Simulation summary

LiCrS$_{2}$ [C2/m, #12] was studied in GGA-PBEsol, where its ρ$_{calc}$ equals 3.426 g/cm³, its average nearest-neighbour interatomic distance equals 2.417 angstrom, its lattice constant a equals 5.818 angstrom, its length of lattice vector b equals 3.441 angstrom, its c lattice constant equals 5.959 angstrom and its cell angle beta (conventional cell) equals 90.49 deg. Experimentally, LiCrS2 (ordered NiAs type, P-3m1) has a density of 3.26 g/cm³ (X-ray density, X-ray diffraction).

α-Ti was studied in GGA-PBE, where its ρ$_{calc}$ equals 4.596 g/cm³, its average nearest-neighbour interatomic distance equals 2.873 angstrom, its lattice constant a equals 2.933 angstrom, its c lattice constant equals 4.643 angstrom and its mean distance between the titanium site and the 12 closest atoms equals 2.903 angstrom. When it is measured, the density is 4.5 g/cm³ (wire) and a = 2.95, c = 4.684 Å (α, hP2, 298 K).